[r²SCAN+rVV10] cubic silicon (110) covered by tetragonal AlInP2 (112) [zincblende (110)], lattice match 2: ideal work of separation = 2.67 J/m², smallest cross-interface atomic separation = 2.27 angstrom, interfacial dipole = -0.372 eV
[r²SCAN+rVV10 with HSE06 band edges] Pm-3m K3OI(100) on F-43m GaAs(110): valence band offset of K3OI with respect to GaAs = -0.0345 eV, conduction band offset of K3OI with respect to GaAs = 1.01 eV